First-principles data

Within PET-MAD-S 1.6 (machine-learned potential), Sc3CoGa3Ge2 (P-62m) ([1-100] axis strained uniaxially by +0.75%) is found to have a volume of 16.7 A^3/atom.
VNi2Si3 (I-42d) was studied in GGA-PBEsol, where its E_form equals -0.40 eV/atom.
Within r2SCAN meta-GGA, PdGeS (Pca2_1) (biaxial ε∥ = -0.75%, (010) plane) is found to have a volume of 17.1 A^3/atom.
TlSbF6 (R-3) was studied in HSE06 hybrid DFT (remark: doubtful: two programs disagree under PBEsol), where its VRH Poisson's ratio equals 0.275.
Within r2SCAN meta-GGA, TaHf6 (I4/mmm) is found to have a B0 of 112 GPa.
Mn3MoO6 (R-3) was studied in MACE-MPA-0 (machine-learned potential), where its C44 equals 47.88 GPa, its VRH Poisson's ratio equals 0.344, its longitudinal wave velocity of the polycrystalline aggregate equals 6.394 km/s, its polycrystalline shear wave velocity equals 3.119 km/s and its ΘD (elastic) equals 448.2 K.
NbMo3CN3 (P3m1) ((0001) in-plane biaxial strain of +2.4%, no out-of-plane cell relaxation) was studied in LAK, where its DOS near EF (about ±0.2 eV) equals 0.333 states/eV per atom.
MnFeRhGe (F-43m) was studied in HSE06 hybrid DFT (remark: doubtful: the run may have ended in a false, metastable or unconverged electronic or spin state), where its DOS near EF (about ±0.2 eV) equals 0.860 states/eV per atom, its spin polarisation of the electronic states near the Fermi level equals -60.90 % and its largest local magnetic moment (spin contribution) equals 3.951 μ_B.
B4AlP3As2 (Imm2) was studied in r2SCAN meta-GGA, where its B0 equals 136 GPa.
Within HSE06+BSE, KBe2F5 (C2) ([001] axis strained uniaxially by -1%) is found to have a binding energy Eb of the lowest-energy direct exciton of 2.076 eV, a lowest bright exciton energy of 7.431 eV and a refractive index at 589 nm including excitonic effects of 1.380.
B7N4P3 (I-4m2) was studied in r2SCAN meta-GGA, where its E_form equals -0.54 eV/atom.
Within PET-OMat-S (machine-learned potential), TiV2TaC4 (P2/m) is found to have a B0 of 280 GPa.
dry ice (CO2) was studied in evGW0@PBEsol, where its computed minimum direct band gap equals 11.09 eV.
Within vdW-DF-cx, In5GaP5As (P3m1) (remark: doubtful: the gap is so narrow that the bands may be crossed or inverted) is found to have a computed E_gap of 0.13 eV.
AgC2N3 (Pnma) (biaxial ε∥ = +1.2%, (100) plane) was studied in r2SCAN meta-GGA (remark: doubtful), where its me* equals 0.74 m0.
Ti3MoGa2 (Cmmm) was studied in r2SCAN-L, where its DOS near EF (about ±0.2 eV) equals 0.407 states/eV per atom.
Within MACE-MPA-0 (machine-learned potential), LiSb3O4Br2 (Amm2) (biaxial ε∥ = +1%, (100) plane) is found to have an E_strain of 1.124 meV per atom and a direction-averaged in-plane stress σip (positive for tension) of 0.948 GPa.
Hg3S2Te (P6_3mc) was studied in r2SCAN meta-GGA, where its density equals 7.524 g/cm³, its average nearest-neighbor distance equals 2.612 Å, its cell parameter a equals 4.346 Å, its length of lattice vector c equals 21.42 Å and its average distance from the Hg site to its 4 nearest neighbors equals 2.672 Å.
SrH2F4 (Fddd) was studied in HSE06 hybrid DFT, where its computed minimum direct band gap equals 9.662 eV, its polycrystalline shear modulus in the Voigt-Reuss-Hill approximation equals 16.05 GPa, its E_VRH equals 43.27 GPa, its VRH Poisson's ratio equals 0.348, its longitudinal wave velocity of the polycrystalline aggregate equals 4.698 km/s and its polycrystalline shear wave velocity equals 2.269 km/s.
Hf2Pt2SSe7 (P3m1) was studied in DFT-LDA, where its DOS near EF (about ±0.4 eV) equals 0.199 states/eV per atom.
Within r2SCAN+D3(BJ), C16H48Ge4In2P2 (P-1) is found to have an E_form of -0.17 eV/atom.
Sr2FeMoSe6 (Fm-3m) was studied in r2SCAN+rVV10, where its computed E_gap equals 0.00 eV.
Within r2SCAN meta-GGA, MgSc2SiO6 (P-6m2) is found to have a me* of 0.66 m0.
AlGa5N5As (P3m1) (pressurized to 12 GPa) was studied in r2SCAN+rVV10, where its relative volume change equals -6.409 %.